{"formula": "Li2Ti4O9", "sg": "P-3c1", "case": "gap: HSE06, wavelength: 365, pitch: 164, height: 292", "xc": "an index that was given by hand", "remark": "with an index that was given by hand", "flat-lens zone efficiency η under 365 nm illumination [%]": 90, "n_film(365 nm)": 2.60, "k_film(365 nm)": 0.00}
{"formula": "Ba3TeO6", "sg": "P-1", "xc": "r2SCAN meta-GGA", "enthalpy of formation [eV/atom]": -2.49}
{"formula": "ZnMoO4", "sg": "C2/m", "xc": "r2SCAN meta-GGA", "modulus of elasticity in shear [GPa]": 35, "modulus of elasticity in tension [GPa]": 97}
{"formula": "PdGeSe", "sg": "P2_13", "xc": "r2SCAN+rVV10", "cell volume per atom [Å³ per atom]": 18.5}
{"formula": "Bi2Mo3Te3", "sg": "P21/m", "xc": "r2SCAN+rVV10", "calculated energy band gap [eV]": 0.00}
{"formula": "Ti2MoSi2N6", "sg": "P63/mmc", "xc": "r2SCAN, for the best-conducting or the mean polarisation", "remark": "above a zero of ε1 at 0.97 eV that is too damped to count", "first plasmon energy Ep (best-conducting or mean polarisation) [eV]": 15.77}
{"formula": "Pt2P2HS2Cl", "sg": "Pc", "xc": "r2SCAN meta-GGA", "cell volume per atom [Å³ per atom]": 20.4}
{"formula": "Zr6Al3BC7", "sg": "R3m", "xc": "r2SCAN meta-GGA", "bulk modulus B [GPa]": 201}